Computed values

A surface Ga atom (bonded to 4 N, and to Al of the adsorbate; 1.1 Å below the adsorbate-free surface's top heavy atom) beside reacted AlCl3 (split into AlCl2 (on Ga and N) and Cl (on Ga)) on clean GaN(10-10) (at a coverage of 1.01/nm²) was studied in HSE06 ΔSCF on r2SCAN+rVV10 geometries (remark: its lab check passed, but had no case like this; other products may be lower), where its ΔBE(Ga 2p3/2) vs. the substrate peak equals 0.24 eV.